Computed values

Q: What does DFT-PBEsol give for a neutral Cu-on-Ti antisite (next to 8 Al and 4 Ti) in Ti2CuAl in P4/mmm (32-atom cell)?
A: The average outward relaxation of the first-neighbor shell around the defect is -0.035 Å and the displacement d_max of the most displaced host atom is 0.093 Å.

Task: estimate the DFT-PBEsol result for the (11-20) facet of rhombohedral GeSiCSn in R3m, rhombohedral (7.5 Å thick film).
Answer: ionization potential (IP) 4.55 eV

Task: estimate the DFT-PBE result for Hg substituting for Al in GaAlNAs in R3m (1 in 7) (remark: doubtful: it includes the strain energy of another functional's geometry).
Answer: substitution energy E_sub 0.87 eV

Task: estimate the DFT-PBE result for Au replacing Co in tetragonal HfCoNiSi₂ in I-4m2, tetragonal (doped with 20% gold).
Answer: mean density of states in a window of roughly ±0.4 eV centred on E_F 0.553 states/eV per atom, spin polarisation in the vicinity of the Fermi level -5.55 % and highest spin magnetic moment among all atomic sites 0.549 μ_B

Task: estimate the SevenNet-l3i5 (machine-learned potential) result for Mn replacing Sn (site 2 of 2) in trigonal SnGe₂ in P3m1, trigonal (1 of 8 replaced).
Answer: substitution energy E_sub 1.09 eV

Task: estimate the DFT-r2SCAN result for a sheet of SnBiSbTe4 in R3m (1 layer) (remark: doubtful).
Answer: EA 4.27 eV

Task: estimate the DFT (LDA) result for the (0 1 0) facet of baddeleyite-type hafnium(IV) oxide (10.4 Å thick film).
Answer: ionization potential (IP) 3.71 eV

Q: What does DFT (LDA) give for S replacing Sb in cubic magnesium silver antimonide in F-43m, cubic (1 of 8 replaced)?
A: The substitution energy E_sub is 0.00 eV.